Calculated properties

We ran r2SCAN on Sc6GeAs3S2 (C2/m) and found that its cell volume per atom is 19.7 Å^3/atom. When VCs₂OF₅ (#107) is calculated with r²SCAN shifted to the HSE06 gap, the refractive index n (λ → ∞) is 1.59, the ε∞ is 2.52, the index of refraction at 589 nm is 1.61, the birefringence in the long-wavelength limit is 0.118, the birefringence Δn at 589 nm is 0.131 and the Abbe coefficient is 38. When YHo₂Rb₃S₆ (#12) is calculated with r²SCAN+rVV10, the E_form is -2.18 eV per atom. When Ho(SeO3)Cl (Pnma) is calculated with r2SCAN, the average electron effective mass is 3.80 m_e. When SnCdCs₂Se₄ (#121) is calculated with r²SCAN+rVV10 shifted to the HSE06 gap, the calculated absorption threshold measured from the band-gap energy is 0.04 eV, the threshold energy for direct absorption of 10 per micrometer is 3.26 eV, the α at 589 nm (direct transitions only) is 0.00 per μm and the maximum theoretical PV efficiency for a 0.5-micrometer-thick absorber (direct absorption only) is 8.3 %. We ran r2SCAN on GaZnY (#187) and found that its spectral reflectance R(λ) at 450 nm is 41 %, its spectral reflectance R(λ) at 550 nm is 41 %, its spectral reflectance R(λ) at 633 nm is 53 % and its spectral reflectance R(λ) at 650 nm is 56 %. When the 193Ir Mössbauer spectrum of AgIrCa₂C (#123) is calculated with r2SCAN, the Ir isomer shift relative to Ir metal is 1.69 mm/s. When RbPb2P5O15 (Pc) is calculated with r²SCAN shifted to the HSE06 gap, the refractive index n (λ → ∞) is 1.71, the ε∞ is 2.91, the index of refraction at 589 nm is 1.73, the birefringence in the long-wavelength limit is 0.011, the birefringence Δn at 589 nm is 0.012 and the Abbe coefficient is 50. We ran r²SCAN+rVV10 on RhY₂Te (#160) and found that its σ_abs/V for a small spherical nanoparticle in water at λ = 400–700 nm is 13 μm²/μm³ and its σ_abs/V for a small spherical nanoparticle in water at λ = 700–1350 nm is 5.1 μm²/μm³. When In₂Se₅ (#87) is calculated with r²SCAN+rVV10, the stiffness coefficient c11 is 57.9 GPa, the stiffness coefficient c12 is 3.1 GPa, the stiffness coefficient c13 is 13.4 GPa, the stiffness coefficient c33 is 89.0 GPa, the stiffness coefficient c44 is 13.3 GPa and the stiffness coefficient c66 is 18.6 GPa. We ran r2SCAN on V₂TlCsO₆ (#15) and found that its E_form is -2.33 eV per atom. We ran r²SCAN+rVV10 on In₂SiTe₆ (#15) and found that its stiffness coefficient c44 is 13.2 GPa, its stiffness coefficient c55 is 14.3 GPa, its stiffness coefficient c66 is 14.0 GPa, its stiffness coefficient c15 is 10.1 GPa, its stiffness coefficient c25 is 3.0 GPa and its stiffness coefficient c35 is 8.4 GPa. We ran r2SCAN on La2PdSn2 (C2/m) and found that its Drude plasma energy ħΩ_p is 1.72 eV, its vF,rms is 2.47 ×10⁵ m/s, its figure of merit ρ0λ is 45.1 ×10⁻¹⁶ Ω m², its minimum plasma energy ħω_p is 1.55 eV, its ωp,max is 1.82 eV and its product of resistivity and electron mean free path along the most favourable axis is 40.6 ×10⁻¹⁶ Ω m². When AuPt₂Mg₃GdLa₂ (#38) is calculated with r2SCAN, the Drude plasma energy ħΩ_p is 2.58 eV, the vF,rms is 2.91 ×10⁵ m/s, the figure of merit ρ0λ is 23.7 ×10⁻¹⁶ Ω m², the minimum plasma energy ħω_p is 2.30 eV, the ωp,max is 2.91 eV and the product of resistivity and electron mean free path along the most favourable axis is 19.4 ×10⁻¹⁶ Ω m². We ran r2SCAN on In₃Pd₂Sr₂ (#12) and found that its B0 is 55 GPa. When HfFeIr (Imma) is calculated with r2SCAN, the hafnium 5d density of states at the Fermi energy per eV per hafnium atom is 0.57, the iron 3d density of states at the Fermi energy per eV per iron atom is 0.60 and the iridium 5d density of states at the Fermi energy per eV per iridium atom is 0.30. When V2MnSi6 (C222) is calculated with r2SCAN, the nearest-neighbour bond length d(V–Si) is 2.45 Å, the closest Si–Si contact distance is 2.46 Å and the nearest-neighbour bond length d(Mn–Si) is 2.47 Å. When Al₄Au₆Ba (#1) is calculated with r2SCAN, the ρ × λ (worst axis) is 33.5 ×10⁻¹⁶ Ω m². We ran r2SCAN on Mg₄SrGe₂ (#136) and found that its Mg quadrupolar coupling magnitude is 3.42 MHz, its highest ν_NQR(Mg) is 0.951 MHz, its EFG Vzz (Ge) is 5.62 ×10²¹ V/m², its asymmetry parameter η of the Ge EFG tensor is 0.27, its Ge quadrupolar coupling magnitude is 26.6 MHz and its highest ν_NQR(Ge) is 4.41 MHz. We ran r²SCAN+rVV10 on TlBiGeS3 (P21/m) and found that its E_form is -0.37 eV per atom. When Ag5Cu3HP4O16 (C2/c) is calculated with HSE06, the highest Cu on-site moment magnitude within atom-centered spheres is 0.78 μ_B. When Zn₁₁AuMg (#12) is calculated with r2SCAN, the cell volume per atom is 15.4 Å^3/atom. We ran r²SCAN+rVV10 on C₂H₇N₅O₄ (#14) and found that its splitting of the top two valence bands is 0.00 eV. When Rb3NaPb2F9 (P-3m1) is calculated with r2SCAN, the nearest-neighbour bond length d(Na–F) is 2.26 Å, the nearest-neighbour bond length d(Pb–F) is 2.26 Å and the nearest-neighbour bond length d(Rb–F) is 3.04 Å.